DFT results

When the recoil ejection of Ag from the surface of uncovered Ag(111) substrate (0.86 nm² cell at 0 K, one run after an energy transfer of 3.86 eV knocks the outermost Ag outward along the normal, initially 9 Ag–Ag bonds to the surface) is calculated with r²SCAN molecular dynamics, the E⊥(Ag) at t = 21.95 fs is 3.61 eV, the E⊥(Ag) at t = 39.99 fs is 3.26 eV, the E⊥(Ag) at t = 63.16 fs is 2.71 eV, the E⊥(Ag) at t = 89.05 fs is 2.06 eV, the E⊥(Ag) at t = 113.88 fs is 1.53 eV and the E⊥(Ag) at t = 148.77 fs is 0.99 eV.